Computed values

formula	space group	system	method	result
Ta3Re	Fm-3m	-	a learned potential, on slabs that it relaxed and DFT didn't	average surface energy of the equilibrium crystal shape from slabs relaxed with a machine-learned potential rather than DFT 3.36 J/m2; surface area share of the dominant form in the equilibrium morphology (slabs relaxed by ML potential, not DFT) 65 %; flatness of the Wulff construction from slabs optimized with a machine-learned interatomic potential and not with DFT 1; elongation of the Wulff construction from slabs optimized with a machine learning interatomic potential but not with DFT 1; equilibrium morphology sphericity (slabs optimised by ML potential, not by DFT) 0.96
cubic Y2O3	Ia-3	-	a learned potential, on slabs that it relaxed and DFT didn't	average surface energy of the equilibrium crystal shape from slabs relaxed with a machine-learned potential rather than DFT 1.20 J/m2; surface area share of the dominant form in the equilibrium morphology (slabs relaxed by ML potential, not DFT) 100 %; flatness of the Wulff construction from slabs optimized with a machine-learned interatomic potential and not with DFT 1; elongation of the Wulff construction from slabs optimized with a machine learning interatomic potential but not with DFT 1; equilibrium morphology sphericity (slabs optimised by ML potential, not by DFT) 0.85
NaLi2In3Rh4F24	R-3	-	a learned potential, on slabs that it relaxed and DFT didn't	average surface energy of the equilibrium crystal shape from slabs relaxed with a machine-learned potential rather than DFT 0.71 J/m2; surface area share of the dominant form in the equilibrium morphology (slabs relaxed by ML potential, not DFT) 45 %; flatness of the Wulff construction from slabs optimized with a machine-learned interatomic potential and not with DFT 1.97; elongation of the Wulff construction from slabs optimized with a machine learning interatomic potential but not with DFT 1; equilibrium morphology sphericity (slabs optimised by ML potential, not by DFT) 0.85
Cu2Ta3HS6	P63/mcm	face: (0 0 1)	a learned potential, on slabs that it relaxed and DFT didn't	average surface energy of the equilibrium crystal shape from slabs relaxed with a machine-learned potential rather than DFT 0.81 J/m2; surface area share of the dominant form in the equilibrium morphology (slabs relaxed by ML potential, not DFT) 74 %; flatness of the Wulff construction from slabs optimized with a machine-learned interatomic potential and not with DFT 1.47; elongation of the Wulff construction from slabs optimized with a machine learning interatomic potential but not with DFT 1; equilibrium morphology sphericity (slabs optimised by ML potential, not by DFT) 0.91; area fraction of {001} facets in the Wulff shape (MLIP-relaxed slabs, no DFT relaxation) 20 %
Rh2InP2	I4/mmm	face: (0 0 1)	a learned potential, on slabs that it relaxed and DFT didn't	average surface energy of the equilibrium crystal shape from slabs relaxed with a machine-learned potential rather than DFT 0.72 J/m2; surface area share of the dominant form in the equilibrium morphology (slabs relaxed by ML potential, not DFT) 54 %; flatness of the Wulff construction from slabs optimized with a machine-learned interatomic potential and not with DFT 2.86; elongation of the Wulff construction from slabs optimized with a machine learning interatomic potential but not with DFT 1; equilibrium morphology sphericity (slabs optimised by ML potential, not by DFT) 0.77; area fraction of {001} facets in the Wulff shape (MLIP-relaxed slabs, no DFT relaxation) 54 %
KZnF3	P63/mmc	-	a learned potential, on slabs that it relaxed and DFT didn't	average surface energy of the equilibrium crystal shape from slabs relaxed with a machine-learned potential rather than DFT 0.61 J/m2; surface area share of the dominant form in the equilibrium morphology (slabs relaxed by ML potential, not DFT) 48 %; flatness of the Wulff construction from slabs optimized with a machine-learned interatomic potential and not with DFT 1; elongation of the Wulff construction from slabs optimized with a machine learning interatomic potential but not with DFT 1.22; equilibrium morphology sphericity (slabs optimised by ML potential, not by DFT) 0.96
Ti6CoSi2	P-62m	face: (0 0 1)	a learned potential, on slabs that it relaxed and DFT didn't	average surface energy of the equilibrium crystal shape from slabs relaxed with a machine-learned potential rather than DFT 2.40 J/m2; surface area share of the dominant form in the equilibrium morphology (slabs relaxed by ML potential, not DFT) 33 %; flatness of the Wulff construction from slabs optimized with a machine-learned interatomic potential and not with DFT 1.06; elongation of the Wulff construction from slabs optimized with a machine learning interatomic potential but not with DFT 1; equilibrium morphology sphericity (slabs optimised by ML potential, not by DFT) 0.97; area fraction of {001} facets in the Wulff shape (MLIP-relaxed slabs, no DFT relaxation) 5 %
SrCaY2Co2Ru2Si4	P4mm	-	a learned potential, on slabs that it relaxed and DFT didn't	average surface energy of the equilibrium crystal shape from slabs relaxed with a machine-learned potential rather than DFT 0.89 J/m2; surface area share of the dominant form in the equilibrium morphology (slabs relaxed by ML potential, not DFT) 63 %; flatness of the Wulff construction from slabs optimized with a machine-learned interatomic potential and not with DFT 3.37; elongation of the Wulff construction from slabs optimized with a machine learning interatomic potential but not with DFT 1; equilibrium morphology sphericity (slabs optimised by ML potential, not by DFT) 0.72